Crystal & Symmetry & Method & Surface energy γ [J/m^2] \\
\hline
orthorhombic Cr14Ni3Al4B14(010) surface & Cmmm, no. 65 & DFT (r2SCAN) & 2.51 \\